DFT results

We ran PBE+D3(BJ) on Se4 Sn1 V1 (space group P2/m, #10) and found that its ⟨d⟩ from the V site to its 6 NNs is 2.510 Å.

When NaVP2S7 (space group C2) is calculated with PBE, the ⟨d⟩ from the V site to its 6 NNs is 2.455 Å.

We ran PBE+D3(BJ) on Hf1 Se4 V1 (space group P2/m, #10) and found that its ⟨d⟩ from the V site to its 6 NNs is 2.531 Å.

We ran PBE on VNbO4 (space group P21/c) and found that its ⟨d⟩ from the V site to its 6 NNs is 2.037 Å.

We ran PBE on TaVO5 (space group C2/m) and found that its ⟨d⟩ from the V site to its 6 NNs is 1.963 Å.

When Hf1 O8 Ti2 V1 (space group P2, #3) is calculated with PBEsol, the ⟨d⟩ from the V site to its 6 NNs is 1.926 Å.

When C2 Ta1 V1 (space group P2/m, #10) is calculated with PBE, the ⟨d⟩ from the V site to its 6 NNs is 2.144 Å.

When Mo3 N4 V1 (space group P2/m, #10) is calculated with r2SCAN, the ⟨d⟩ from the V site to its 6 NNs is 2.103 Å.

We ran r2SCAN on Al2 O8 Ta1 V1 (space group P2, #3) and found that its ⟨d⟩ from the V site to its 6 NNs is 1.903 Å.

We ran PBE on N3 V2 Zr1 (space group C2/m, #12) and found that its ⟨d⟩ from the V site to its 6 NNs is 2.135 Å.

When WV5N6 (space group C2/m) is calculated with PBE, the ⟨d⟩ from the V site to its 6 NNs is 2.085 Å.

When N3 Ta1 V2 (space group Cm, #8) is calculated with r2SCAN, the ⟨d⟩ from the V site to its 6 NNs is 2.114 Å.

When Pt1 Se2 Te2 V1 (space group P2/m, #10) is calculated with PBE+D3(BJ), the ⟨d⟩ from the V site to its 6 NNs is 2.584 Å.

When VZr3S2Se6 (space group Pm) is calculated with PBE+D3(BJ), the ⟨d⟩ from the V site to its 6 NNs is 2.511 Å.

We ran PBE+D3(BJ) on S2 Se6 V1 W3 (space group Pm, #6) and found that its ⟨d⟩ from the V site to its 6 NNs is 2.444 Å.

When N4 Ti2 V1 Zr1 (space group C2/m, #12) is calculated with r2SCAN, the ⟨d⟩ from the V site to its 6 NNs is 2.177 Å.